Calculated properties

formula; case; functional; remark; activation barrier relative to the adsorbed state [eV]; apparent activation energy (TS relative to the separated reactants) [eV]; max(Ej − Ei) over all states i and later states j of the reaction path, including the desorbed state [eV]
otherwise H-covered Si(110); reaction B2H6(g) → BH3* + BH3(g) (dissociative adsorption) at two bonded surface atoms (bare Si and bare Si), 1.25 nm² cell; HSE06-D3(BJ)//r2SCAN+rVV10 with a ωB97M-V cluster correction; "r2SCAN+rVV10 missed its lab check on barriers; the products lie above the transition state; the saddle covers only part of the step"; 0.45; 0.10; 0.53